## PtS2Cl2 in C2/m, sheet, 1 layer
r2SCAN+rVV10 results
electron affinity: 6.18 eV

## Ge4S2SeTe in P21/m, (010) surface, 3.9 Å film
r²SCAN results
electron affinity: 3.97 eV

## Ag3BrI2(010) surface in Imm2, thickness t = 6.7 Å
HSEsol results
electron affinity: 3.52 eV

## MgCN2(11-20) surface in R-3m, thickness t = 4.9 Å
MGGAC results
electron affinity: 1.41 eV

## SnGeSe2 in P21/c, nanosheet, 1 monolayer
HSE results
electron affinity: 3.14 eV

## GaIn4PAs4(010) surface in Cm, thickness t = 4.2 Å
GGA-PBEsol results
electron affinity: 3.63 eV

## NbLi3O4(100) surface in I4/mmm, thickness t = 10.2 Å
rev-vdW-DF2 results
electron affinity: 4.81 eV

## Ba2CuGe2O7 in P-421m, (100) surface, 12.7 Å film
HSE results
electron affinity: 2.79 eV

## K2SbBr5(001) surface in C2, thickness t = 15.7 Å
r²SCAN results
electron affinity: 3.85 eV

## ZrSeHI in R3m, nanosheet, 1 monolayer
HLE16 results
remark: doubtful
electron affinity: 4.23 eV

## CaZnP in C2/m, (001) surface, 12.5 Å film
HSE results
electron affinity: 1.82 eV

## Cd2STe(010) surface in Pmc21, thickness t = 22.5 Å
LDA results
electron affinity: 4.88 eV

## K2NiCl4 in I4/mmm, (100) surface, 11.8 Å film
HSE results
electron affinity: 3.95 eV

## Cu2GeS2Se(010) surface in Imm2, thickness t = 16.8 Å
r2SCAN+D3(BJ) results
electron affinity: 4.60 eV

## ZrLi2O3(010) surface in Cmmm, thickness t = 19.0 Å
MVS results
electron affinity: 2.01 eV

## ThFr2I6(10-10) surface in P-3m1, thickness t = 14.5 Å
GGA-PBEsol results
electron affinity: 2.41 eV

## HgAsP, (11-20) thin film, ≈9-Å-thick layer, indices in the ordered crystal's lattice basis
SG4 results
electron affinity: 4.32 eV

## Cd4PbTe5(100) surface in Imm2, thickness t = 6.9 Å
r²SCAN results
electron affinity: 3.68 eV

## Cd3Mg2S5(100) surface in Imm2, thickness t = 8.1 Å
r²SCAN results
electron affinity: 3.73 eV

## BaLa2SnO6 in P21/c, (001) surface, 4.4 Å film
HSE results
electron affinity: 1.15 eV

## In2Ag2GeO6(010) surface in C2/m, thickness t = 9.5 Å
r²SCAN results
electron affinity: 3.99 eV

## WPtSrO6(11-20) surface in P312, thickness t = 10.5 Å
r²SCAN results
remark: doubtful: a missing or small moment may come from starting with too little spin, or none
electron affinity: 5.66 eV

## Zn2STe(11-20) surface in R3m, thickness t = 8.1 Å
LDA results
electron affinity: 3.96 eV

## SnPb5S6(010) surface in C2/m, thickness t = 18.7 Å
r²SCAN results
electron affinity: 3.86 eV